{"formula": "m-HfO₂", "case": "Ru interstitial (Ruᵢ), charge +3, spin 1/2, about Ci symmetry, nucleus: O with 1 Ru at 1.98 Å and 3 Hf at 2.19 to 2.22 Å, 1.98 Å from the atom with the most spin, mean of 2 alike", "xc": "HSE", "principal component of A(¹⁷O) with the smallest absolute value [MHz]": 5.13, "intermediate-magnitude principal value of the ¹⁷O hyperfine tensor [MHz]": 6.85, "largest-magnitude principal value of the ¹⁷O hyperfine tensor [MHz]": -27.4, "core correction A_1c to the ¹⁷O Fermi-contact hyperfine coupling [MHz]": 7.86}
{"formula": "alpha-quartz SiO₂", "sg": "P3₂21", "case": "H interstitial complexed with Si-site Al (Hᵢ–Al(Si)), charge -1, spin 1/2, about C1 symmetry, nucleus: O with 2 Si at 1.61 to 1.62 Å, 2.45 Å from the atom with the most spin", "xc": "HSE", "remark": "this charge is never the stable one", "principal component of A(¹⁷O) with the smallest absolute value [MHz]": -8.83, "intermediate-magnitude principal value of the ¹⁷O hyperfine tensor [MHz]": -8.90, "largest-magnitude principal value of the ¹⁷O hyperfine tensor [MHz]": -19.4, "core correction A_1c to the ¹⁷O Fermi-contact hyperfine coupling [MHz]": 2.40}
{"formula": "ZnGaInO₄", "sg": "P2/m", "case": "Ga-site Sb (Sb(Ga)), Ga and Zn ordered in rows, charge +1, spin 1/2, about Cs symmetry, nucleus: O with 1 Ga at 1.88 Å, 1 Sb at 2.02 Å and 1 Zn at 2.03 Å, 2.02 Å from the atom with the most spin, mean of 2 alike", "xc": "HSE", "remark": "this charge is never the stable one", "principal component of A(¹⁷O) with the smallest absolute value [MHz]": -155, "intermediate-magnitude principal value of the ¹⁷O hyperfine tensor [MHz]": -155, "largest-magnitude principal value of the ¹⁷O hyperfine tensor [MHz]": -221, "core correction A_1c to the ¹⁷O Fermi-contact hyperfine coupling [MHz]": 15.3}
{"formula": "alpha-Al2O3", "sg": "R-3c", "case": "Ge on Al's site next to a vacancy of Al, charge -1, spin 1/2, about C1 symmetry, nucleus: O with 3 Al at 1.77 to 1.84 Å, 2.7 Å from the atom with the most spin", "xc": "HSE", "principal component of A(¹⁷O) with the smallest absolute value [MHz]": 0.00, "intermediate-magnitude principal value of the ¹⁷O hyperfine tensor [MHz]": 0.04, "largest-magnitude principal value of the ¹⁷O hyperfine tensor [MHz]": -14.0, "core correction A_1c to the ¹⁷O Fermi-contact hyperfine coupling [MHz]": 3.55}
{"formula": "beta-Ga₂O₃", "sg": "C2/m", "case": "Ga-site W (W(Ga)), charge +2, spin 1/2, on the Ga site with 6 O at a mean 2.00 Å, about Cs symmetry, nucleus: O with 2 Ga at 1.89 to 2.04 Å and 1 W at 1.93 Å, 1.93 Å from the atom with the most spin, mean of 2 alike", "xc": "HSE", "principal component of A(¹⁷O) with the smallest absolute value [MHz]": 9.04, "intermediate-magnitude principal value of the ¹⁷O hyperfine tensor [MHz]": -10.9, "largest-magnitude principal value of the ¹⁷O hyperfine tensor [MHz]": 12.6, "core correction A_1c to the ¹⁷O Fermi-contact hyperfine coupling [MHz]": 2.12}
{"formula": "rutile TiO₂", "sg": "P4₂/mnm", "case": "Ti-site Al (Al(Ti)), charge +1, spin 1, about Cs symmetry, nucleus: O with 2 Ti at 1.90 to 2.01 Å and 1 Al at 1.91 Å, 2.68 Å from the atom with the most spin", "xc": "HSE", "principal component of A(¹⁷O) with the smallest absolute value [MHz]": -2.02, "intermediate-magnitude principal value of the ¹⁷O hyperfine tensor [MHz]": -7.49, "largest-magnitude principal value of the ¹⁷O hyperfine tensor [MHz]": -9.31, "core correction A_1c to the ¹⁷O Fermi-contact hyperfine coupling [MHz]": 3.29}
{"formula": "bixbyite In₂O₃", "sg": "Ia-3", "case": "In-site Co (Co(In)), charge +1, spin 1/2, on the In site with 6 O at a mean 2.18 Å, about S6 symmetry, nucleus: O with 4 In at 2.11 to 2.24 Å, 4.02 Å from the atom with the most spin, mean of 6 alike", "xc": "HSE", "principal component of A(¹⁷O) with the smallest absolute value [MHz]": -0.08, "intermediate-magnitude principal value of the ¹⁷O hyperfine tensor [MHz]": -0.80, "largest-magnitude principal value of the ¹⁷O hyperfine tensor [MHz]": -1.66, "core correction A_1c to the ¹⁷O Fermi-contact hyperfine coupling [MHz]": -0.08}
{"formula": "wurtzite ZnO", "case": "vacant Zn site complexed with Zn-site Cu (Va(Zn)–Cu(Zn)), charge -1, spin 1, about Cs symmetry, nucleus: O with 1 Cu at 1.91 Å and 3 Zn at 2.01 to 2.03 Å, 1.91 Å from the atom with the most spin, mean of 2 alike", "xc": "HSE", "principal component of A(¹⁷O) with the smallest absolute value [MHz]": -7.72, "intermediate-magnitude principal value of the ¹⁷O hyperfine tensor [MHz]": -10.7, "largest-magnitude principal value of the ¹⁷O hyperfine tensor [MHz]": -60.5, "core correction A_1c to the ¹⁷O Fermi-contact hyperfine coupling [MHz]": 15.3}
{"formula": "m-ZrO₂", "case": "Zr-site Ge (Ge(Zr)), charge +1, spin 1/2, about C1 symmetry, nucleus: O with 1 Ge at 1.88 Å and 2 Zr at 2.15 to 2.28 Å, 2.62 Å from the atom with the most spin", "xc": "HSE", "principal component of A(¹⁷O) with the smallest absolute value [MHz]": 3.28, "intermediate-magnitude principal value of the ¹⁷O hyperfine tensor [MHz]": 3.59, "largest-magnitude principal value of the ¹⁷O hyperfine tensor [MHz]": -16.6, "core correction A_1c to the ¹⁷O Fermi-contact hyperfine coupling [MHz]": 5.32}
{"formula": "sinoite (Si₂N₂O)", "case": "Si-site Sn (Sn(Si)), charge -1, spin 1/2, about C1 symmetry, nucleus: O with 1 Si at 1.62 Å and 1 Sn at 2.02 Å, 2.02 Å from the atom with the most spin", "xc": "HSE", "remark": "this charge is never the stable one", "principal component of A(¹⁷O) with the smallest absolute value [MHz]": -106, "intermediate-magnitude principal value of the ¹⁷O hyperfine tensor [MHz]": -108, "largest-magnitude principal value of the ¹⁷O hyperfine tensor [MHz]": -198, "core correction A_1c to the ¹⁷O Fermi-contact hyperfine coupling [MHz]": 23.5}